First-principles data

formula & space group & case & method & Lu solution enthalpy [eV] & lutetium solution energy E$_{sol}$ at saturation [eV] & relaxation volume of the Lu solute [Å^3] \\
\hline
Ta$_5$N$_6$ & No. 193 & dilute limit of Lu doping & DFT-r2SCAN & -3.76 & -0.26 & 4.1 \\